First-principles data

| formula | symmetry | system | functional | remark | result |
|---|---|---|---|---|---|
| MgScPt | I4mm, #107 | - | optPBE-vdW | - | volume 18.9 Å³/atom |
| ZnSnSeO6 | P312 | on the lattice of CdSnSeO6 | LDA | doubtful | mean electronic relative permittivity 4.900; long-wavelength refractive index (mean over directions) 2.214 |
| InGaTe₂S | Cm, #8 | - | rVV10 | - | shear modulus (Hill average) 11.99 GPa; Young's modulus (Hill average) 31.69 GPa; highest zone-centre vibration of the computed cell 289.8 cm⁻¹; energy of mixing from InGaTe3 and InGaS3 in the Cmc21 structure 54.29 meV/atom; Poisson's ratio (Hill average) 0.322 |
| Ca3Cd2P4 | C2/m | - | r2SCAN | - | volume 22.3 Å³/atom |
| LaPdGeC | P4/nmm | - | MACE-MPA-0 (machine-learned potential) | - | formation energy -0.44 eV/atom |
| Pb₂HgS₃ | Cmcm, #63 | - | HSE06 | - | computed band gap 0.73 eV |
| Ge₅Si₂C | Cmm2, #35 | - | LDA | - | density of states within about 0.2 eV of the Fermi level 0.056 states/eV per atom |
| Ga₅N₂P₂Sb | R3m, #160 | - | r2SCAN | doubtful | density of states within about 0.2 eV of the Fermi level 0.160 states/eV per atom |